First-principles data

PdPtCu<sub>2</sub>O<sub>4</sub> (space group P2/m, #10), uniaxially strained by -2% along [001]
functional: PBEsol
remark: doubtful
ΔE vs. the undeformed cell: 4.210 meV per atom

HfRh<sub>4</sub>In<sub>2</sub>Si (space group P4/mmm, #123), under biaxial strain of +2% in the (001) plane, other dimensions fixed
functional: PET-OMat-S (machine-learned potential)
ΔE vs. the undeformed cell: 13.92 meV per atom
⟨σ<sub>∥</sub>⟩ (tension positive): 6.612 GPa

ordered Hf<sub>0.5</sub>Zr<sub>0.5</sub>O<sub>2</sub> (space group I4<sub>1</sub>/a, #88), under biaxial strain of +1% in the (001) plane, other dimensions fixed
functional: r²SCAN
ΔE vs. the undeformed cell: 3.849 meV per atom
⟨σ<sub>∥</sub>⟩ (tension positive): 6.044 GPa

Y<sub>3</sub>ZrRh<sub>4</sub> (space group P4/mmm, #123), under biaxial strain of +2% in the (001) plane, other dimensions fixed
functional: PBEsol
remark: doubtful
ΔE vs. the undeformed cell: 13.26 meV per atom